First-principles data

According to PBE, MnPbBi [Fddd] has a maximum spin magnetic moment on a single atom of 3.430 μ_B.

According to PBEsol, CeCrAsS [P4/nmm] has a maximum spin magnetic moment on a single atom of 2.699 μ_B.

According to PBE, MoCrSn4 [P6222] has a maximum spin magnetic moment on a single atom of 1.770 μ_B.

At the PBE level, CrFeO<sub>3</sub> [R32] shows a maximum spin magnetic moment on a single atom of 3.663 μ_B.

According to PBE, a two-dimensional structure of LiVI<sub>4</sub> (remark: not the ground state) has a maximum spin magnetic moment on a single atom of 1.896 μ_B.

At the PBE+U level, AgMnOsO<sub>4</sub> [P4<sub>1</sub>22] shows a maximum spin magnetic moment on a single atom of 4.510 μ_B.

According to PBE+U, Eu<sub>4</sub>Sn<sub>2</sub>Si<sub>3</sub>Ge [Amm2] has a maximum spin magnetic moment on a single atom of 6.730 μ_B.

At the PBE level, VFeP<sub>8</sub> [C2/c] shows a maximum spin magnetic moment on a single atom of 0.750 μ_B.

At the PBE level, ZrCr<sub>2</sub>Pd<sub>9</sub> [I4/mmm] shows a maximum spin magnetic moment on a single atom of 3.110 μ_B.

According to PBE, K<sub>6</sub>Na<sub>3</sub>MnSb<sub>4</sub> [P6<sub>3</sub>/mmc] has a maximum spin magnetic moment on a single atom of 3.700 μ_B.

According to LDA, a sheet of VSSe has a maximum spin magnetic moment on a single atom of 0.205 μ_B.

According to r²SCAN, VReFeO6 [#102] has a maximum spin magnetic moment on a single atom of 3.860 μ_B.

According to HSE06, Rb<sub>2</sub>IrF<sub>6</sub> [P-3m1] has a maximum spin magnetic moment on a single atom of 0.563 μ_B.

According to r²SCAN, CsV<sub>3</sub>NbO<sub>9</sub> [Pmn2<sub>1</sub>] has a maximum spin magnetic moment on a single atom of 1.100 μ_B.

At the PBE+U level, Gd<sub>3</sub>Fe<sub>2</sub>AlGe<sub>2</sub> [Cmcm] shows a maximum spin magnetic moment on a single atom of 7.050 μ_B.

According to PBE, cubic CaVO3 [Pm-3m] (remark: doubtful) has a maximum spin magnetic moment on a single atom of 0.000 μ_B and a spin polarization near E<sub>F</sub> of 8.22 %.

According to PBE, CoPdF<sub>4</sub> [Cmmm] (using the CoNiF<sub>4</sub> cell parameters) has a maximum spin magnetic moment on a single atom of 2.444 μ_B.

At the r²SCAN level, NaCrGa4O8 [Pmna] shows a maximum spin magnetic moment on a single atom of 2.880 μ_B.

According to PBEsol, NiHfO<sub>3</sub> [R-3] has a maximum spin magnetic moment on a single atom of 1.588 μ_B.

At the HSEsol level, VTiSi [F-43m] shows a maximum spin magnetic moment on a single atom of 2.759 μ_B.

At the HSE06 level, La2CoHfO6 [Fm-3m] (on the lattice of La2CoTiO6) shows a maximum spin magnetic moment on a single atom of 0.897 μ_B.

According to r²SCAN, SrMnO<sub>3</sub> (strontium manganite) [P6<sub>3</sub>/mmc] has a maximum spin magnetic moment on a single atom of 2.800 μ_B. Measurements on SrMnO3 (cubic, Pm-3m) find an ordered moment of 2.6 μB (for Mn, 77 K).

According to PBEsol, La<sub>3</sub>Ti<sub>2</sub>FeO<sub>9</sub> [P4/mmm] (remark: doubtful) has a maximum spin magnetic moment on a single atom of 1.220 μ_B.

According to r²SCAN, Hg2CuTi-type Ti<sub>2</sub>CoSi has a maximum spin magnetic moment on a single atom of 1.410 μ_B.